Computed values

formula & case & method & d(Si_ads–Ir_surf), shortest [Å] & d(H_ads–Ir_surf), shortest [Å] & longest intra-adsorbate Si-H bond length [Å] & Si–I bond distance in the adsorbate [Å] \\
\hline
SiH2I adsorbed on Si-terminated IrSi(011) (axes b < a < c) precovered with 2.5 CH2CHCH2 per nm² & lateral cell area: 1.57 nm² & rev-vdW-DF2 & 2.31 & 1.70 & 1.81 & 2.52 \\